Calculated properties

H adatom on Al/Ir-terminated IrAl(110) at an initial F coverage of 9.8 nm⁻², 1.02 nm² surface supercell | rev-vdW-DF2 (remark: the surface itself rearranges; the layer has a lower arrangement that the search missed; the search may have missed a lower arrangement of the layer; may include a further rebuilding of the surface) | d_min(H–Ir), adsorbate H to surface Ir 1.63 Å